Compound  Symmetry  System  Theory  Remark  Result
amorphous HfO2 with 6.7 OH per nm²  -  reaction O-H* + Hf(NMe2)4 → O-Hf(NMe2)3* + HNMe2 (Hf(NMe2)4 = tetrakis(dimethylamido)hafnium) at a full inhibitor layer of trichloro(propyl)silane (bound by Si(nPr)Cl3 + H* → SiC3H7Cl2* + HCl; 2.5 per nm²), less one molecule per cell,, 1.19 nm² cell, gas at 10 Pa  transition-state theory on optB88-vdW//r2SCAN+rVV10  not checked against measurements; a surface atom is drawn up, over an unknown barrier; from a constrained structure, not a true saddle; one patch of a glass that a learned potential made; the top may be a constrained point on the way into the layer; with estimated vibrations  log10 of the net rate per site in s⁻¹, ignoring competing reactions (150 °C) -4.1; log10 of the net rate per site in s⁻¹, ignoring competing reactions (250 °C) -4.4; log10 of the net rate per site in s⁻¹, ignoring competing reactions (350 °C) -4.5
alpha-germanium  -  vacancy–vacancy complex (V_Ge–V_Ge), at the measured lattice, charge -3, spin 1/2, about C1 symmetry, nucleus: Ge with 3 Ge at 2.49 to 2.53 Å, 4.29 Å from the atom with the most spin  DD-PBE0 on HSE06 geometries  probably depends on the cell's size; sensitive to the k-mesh; rough, as it's sensitive to the k-mesh; the isotropic part lacks core polarization  isotropic ⁷³Ge hyperfine coupling a 4.89 MHz; axial ⁷³Ge hyperfine coupling b (A∥ = a + 2b) 0.35 MHz
amorphous Si3N4, surface groups: 4.3 NH2/nm² + 4.3 NH/nm²  -  reaction NH2* + MeSH → SMe* + NH3 (MeSH = methanethiol), 1.16 nm² supercell, gas pressure 10 Pa  transition-state theory on rev-vdW-DF2//r2SCAN+rVV10  not checked against measurements; its edge-sharing tetrahedra may be unusually reactive; one patch of a glass that a learned potential made; the slab has a lower form  Arrhenius activation energy of desorption of the gaseous product (250 °C) 0.42 eV; log10 of the rate constant of desorption of the gaseous product in s⁻¹ (250 °C) 10.6
gaseous InBr2(thf)  -  name: dibromo(tetrahydrofuran)indium  ωB97M-V//ωB97X-D3(BJ)  not checked against measurements  adiabatic electron affinity 2.86 eV
reaction MoSCl(g) + e⁻ → MoCl⁺(g) + S(g) + 2e⁻  -  -  CCSD(T)//ωB97X-D3(BJ)  not checked against measurements; some of this molecule's thresholds have a large triples correction  thermochemical threshold energy at 0 K 12.64 eV
fluorinated anatase TiO2(101) (10.3 F nm⁻²)  -  reaction Ti(hfac)2* + 2 F* → Ti vacancy + TiF2(hfac)2(g) at a top Ti atom (originally bonded to 4 O and 2 F), surface area of 1.16 nm² per cell  ωB97M-V//r2SCAN+rVV10  not checked against measurements; a state may be metastable; crowded by its periodic images  desorption energy of the etch product 2.37 eV
gas-phase dissociative electron attachment e⁻ + ZrF(NMe2)2 → ZrF(NMe2) + NMe2⁻  -  -  PBE0-D3(BJ)//ωB97X-D3(BJ)  not checked against measurements; a ground state's spin is unsure  thermochemical threshold energy at 0 K 3.54 eV
single Nb adatom on the adsorbate-free Ti-terminated TiN(111) face  -  -  rev-vdW-DF2  -  distance to the nearest Ti atom (at the easiest hop's saddle) 2.56 Å; height above the clean surface's outermost atom (at the easiest hop's saddle) 2.03 Å; Bader charge (at the easiest hop's saddle) -0.50 e; magnitude of its Hirshfeld spin moment (at the easiest hop's saddle) 1.86 μB
CH2CHCHC on Mo(110)  -  -  rev-vdW-DF2  -  shortest bond from adsorbate C to surface Mo 2.02 Å; shortest bond from adsorbate H to surface Mo 2.05 Å; longest C-C bond length within the adsorbate 1.51 Å; longest C-H bond length within the adsorbate 1.15 Å
zinc-blende SiGe  F-43m  vacancy of Si, an ordered alloy, charge -1, spin 3/2, about Td symmetry, nucleus: Ge with 3 Si at 2.42 Å, with the most spin, mean of 4 alike  PBEsol on HSE06 geometries  -  net spin on the atom (in its Voronoi cell) 0.272 electrons
amorphous 4:1:1 indium-gallium-zinc oxide  -  O atom (bonded to 3 In and 1 Ga at 1.88 to 2.41 Å), pristine, quenched model 1  HSE06 on r2SCAN geometries  such values missed their lab check; a learned potential made the glass  quadrupole coupling C_Q of ¹⁷O -3.45 MHz
single NbOBr2 sheet adopting the NbOI2 crystal structure  -  at +4% strain along the metal-oxygen chain axis with the other axis held, relaxed from a polar start  PBEsol with spin-orbit coupling  not checked against measurements  valence band maximum relative to the vacuum above (at 0.17 of the way from X to S) -5.609 eV; conduction band minimum relative to the vacuum above (at Y) -4.488 eV
the reaction cyclo[C(C)CCHCHCH]* → CCHCHCHCC* on Ru(0001)  -  -  RPBE//rev-vdW-DF2  -  activation barrier from the adsorbed reactant 0.46 eV
H_i in a-In-Ga-Zn-O (In:Ga:Zn = 1:4:1)  -  number of atoms: 174, sample index: 2, Fermi level: CBM, reference: ½H2  DFT-HSE06  a learned potential made the glass; the activation energy is too high, to judge by measurements  lowest formation energy plus long-range migration barrier (charge +1) 0.89 eV
Si(100)-(2×1) with H-Si-Si-H surface dimers (one H per dimer atom)  -  reaction Si-H* + Mo(cht)(CO)3 → Si-Mo(CO)3(cht·H)* (Mo(cht)(CO)3 = tricarbonyl(cycloheptatriene)molybdenum), 1.18 nm² supercell, gas pressure 10 Pa  transition-state theory on r2SCAN+rVV10  this method missed its lab check on sticking probabilities  Arrhenius activation energy of the reaction from the adsorbed state (250 °C) 1.05 eV; log10 of the prefactor of the reaction from the adsorbed state in s⁻¹ (250 °C) 12.8; log10 of the rate constant of the reaction from the adsorbed state in s⁻¹ (250 °C) 2.7; log10 of the reverse rate constant in s⁻¹ (250 °C) 6.7; log10 of the forward rate per site in s⁻¹, ignoring the reverse reaction (250 °C) -6.6
clean (010) face of orthorhombic NiSi (Pnma, shortest axis b)  -  surface Ni atom (bonded to 5 Si, and to Ga of the adsorbate; 0.1 Å above the adsorbate-free surface's top heavy atom) beside reacted GaMe3 (split into CH3Ga (on Ni and Si) and 2 × CH3 (on Si)), adsorbed at a surface density of 0.89 × 10¹⁴ per cm²  PBEsol ΔSCF on r2SCAN+rVV10 geometries  its lab check passed, but had no case like this; the thin slab distorts; the surface is metastable, as it has a lower form; its calibration, in a metal, may not carry over; other products may be lower  core-level Ni 2p3/2 binding energy (from the Fermi level, calibrated to one measured line) 853.05 eV
vacuum-separated Hf0.5Zr0.5O2 (011) slab containing 7 cation planes and constructed from the non-centrosymmetric orthorhombic structure (space group Pca2_1)  -  polarization along the c axis, alternating Hf/Zr layers, bare surfaces  HSE06 on r2SCAN+rVV10 geometries  not checked against measurements; it may have no barrier to the lower form; only metastable; the k-mesh can miss a band edge  electron affinity (from the bulk band edge, polarization's positive face) 0.39 eV; electron affinity (from the bulk band edge, polarization's negative face) 2.35 eV
the gas-phase reaction InHEt2 → InEt2 + H  -  -  ωB97M-V//PBE0-D3(BJ)  not checked against measurements  bond dissociation enthalpy at 298 K 298.7 kJ/mol; Gibbs energy of reaction at 298 K and 1 bar 264 kJ/mol; Gibbs energy of reaction at 500 K and 1 bar 240 kJ/mol; Gibbs energy of reaction at 700 K and 1 bar 216 kJ/mol
gaseous tricarbonyl(2,3-dimethylbutadiene)ruthenium (Ru(dmbd)(CO)3)  -  O atom (bonded to C; one of 3 alike), gas phase, single molecule  RPBE ΔSCF on r2SCAN+rVV10 geometries  its lab check passed, but lacked some of these elements  core-level O 1s binding energy (from the vacuum level, calibrated to one measured line) 538.99 eV; core-level O 1s binding-energy shift (relative to O bonded to 2 H in gaseous H2O) -0.91 eV
amorphous 1:2:1 indium-gallium-zinc oxide  -  O atom (neighbours Ga at 1.80 Å (which has 4 O), Ga at 1.87 Å (4 O), Ga at 1.91 Å (5 O)), quenched, defect-free, sample ID 1, 1 eV broadening applied, energy calibrant: measured ZnO peak  r2SCAN with half a core hole  such values missed their lab check; a learned potential made the glass  onset of the O K-edge absorption (where the cross-section reaches 0.25 Mb) 533.45 eV; centroid of the O K-edge absorption (over 528 to 548 eV) 539.54 eV; peak energy of the O K-edge absorption (1st of 2 peaks) 536.1 eV; peak energy of the O K-edge absorption (2nd of 2 peaks) 539.8 eV
amorphous Ga2O3  -  O atom (bonded to 3 Ga; 3.33 Å from the defect) at an O vacancy (charge +2; the missing O was bonded to 3 Ga; nearest metals Ga at 2.1 Å, Ga at 2.4 Å, Ga at 3.0 Å, Ga at 3.2 Å and Ga at 3.5 Å)  HSE06 on r2SCAN geometries  such values missed their lab check; a learned potential made the glass; the structure isn't a minimum in HSE06; includes a lasting rearrangement of the glass  quadrupole coupling C_Q of ¹⁷O 4.80 MHz
amorphous Al2O3 with 7.2 OH per 100 Å² of surface  -  reaction O-H* + AlMe2(OiPr) → O-AlMe2* + iPrOH (AlMe2(OiPr) = isopropoxodimethylaluminium) at a full inhibitor layer of bis(dimethylamino)dimethylsilane (bound by SiMe2(NMe2)2 + H* → SiC4H12N* + C2H7N; 1.8 per nm²), less one molecule per cell,, 1.11 nm² supercell, gas pressure 10 Pa  transition-state theory on HSE06-D3(BJ)//r2SCAN+rVV10  not checked against measurements; one patch of a glass that a learned potential made; the slab has a lower form; with estimated vibrations  log10 of the rate constant of the reaction from the adsorbed state in s⁻¹ (250 °C) 5.9
palladium  Fm-3m, No. 225  interstitial sulfur (S_i) diffusion, P_S2 = 1 bar, hypothetical dilute solution with compound formation suppressed  RPBE + harmonic transition-state theory on rescaled r2SCAN geometries and vibrations  not checked against measurements; run without spin, though r2SCAN would give the crystal moments  log10 of the permeability in atoms/(m s) (100 °C) 5.7; log10 of the permeability in atoms/(m s) (400 °C) 10.9; log10 of the permeability in atoms/(m s) (800 °C) 13.4
the Al adatom on Al-terminated CsCl-type RhAl(100)  -  ideal cut, lowest-energy termination  DFT-PBEsol  not checked against measurements; this ideal face wouldn't be stable in equilibrium  effective formation energy (against the bulk, stoichiometric crystal at 300 °C) 0.37 eV
amorphous 3:1:2 indium-gallium-zinc oxide  -  O atom (bonded to 2 In and 2 Zn at 1.96 to 2.23 Å), pristine, quenched model 3  HSE06 on r2SCAN geometries  such values missed their lab check; a learned potential made the glass  quadrupole coupling C_Q of ¹⁷O -2.05 MHz
amorphous MoO3 with 4.1 OH per nm² (a model of molybdenum's native oxide)  -  tetrakis(dimethylamido)hafnium adsorbed on a full inhibitor layer of butanethiol (bound by BuSH + OH* → C4H9S* + H2O; 4.1 per nm²), less one molecule per cell,, 1.46 nm² cell  transition-state theory on HSE06-D3(BJ)//r2SCAN+rVV10  not checked against measurements; one patch of a glass that a learned potential made; with estimated vibrations  Arrhenius activation energy of molecular desorption (250 °C) 0.66 eV; log10 of the rate constant of molecular desorption in s⁻¹ (150 °C) 11.2; log10 of the rate constant of molecular desorption in s⁻¹ (250 °C) 12.7
rhodium silicide  Pnma, No. 62  suspended 0.43 nm diameter [100]-oriented nanowire, 6 atoms per unit cell, composition Rh3Si3  PBEsol on rescaled r2SCAN geometries  this method missed its lab check on elements' work functions; partly reconstructed from the ideal cut  work function 3.95 eV
gas-phase dissociative ionization e⁻ + Mo(O)EtCl → MoEtCl⁺ + O + 2 e⁻  -  -  ωB97M-V//ωB97X-D3(BJ)  not checked against measurements; unsure, as CCSD(T) disagrees; a ground state's spin is unsure  thermochemical threshold energy at 0 K 13.87 eV
BaPt2Ga2  P21/c  r2SCAN structure, axes b < c < a  LAK  -  product ρλ of resistivity and mean free path (constant mean free path, from the conductivity's mean over directions) 32.5 ×10⁻¹⁶ Ω m²
Ni(CH3CH(CH2)CH3)(tmeda)Cl adsorbed on Al/Ni-terminated NiAl(110)  -  tmeda: tetramethylethylenediamine  r2SCAN+rVV10//rev-vdW-DF2  the same calculation in rev-vdW-DF2 missed its lab check  formation energy (against Ni(s), CH4(g), NH3(g), HCl(g) and H2(g)) 7.76 eV
wurtzite aluminum nitride  -  phosphorus dopant on an aluminum site, charge -1, spin 1/2, about Cs symmetry, nucleus: N with 1 P at 1.77 Å and 3 Al at 1.88 to 1.95 Å, 1.77 Å from the atom with the most spin, mean of 2 alike  DD-PBE0 on HSE06 geometries  this charge is never the stable one  isotropic ¹⁴N hyperfine coupling a 1.63 MHz; axial ¹⁴N hyperfine coupling b (A∥ = a + 2b) 2.49 MHz; quadrupole coupling eQVzz/h of ¹⁴N 1.90 MHz; net spin on the atom (in its Voronoi cell) 0.052 electrons
cubic ruthenium tetroxide  -  -  rev-vdW-DF2  -  volume 15.8 Å³ per atom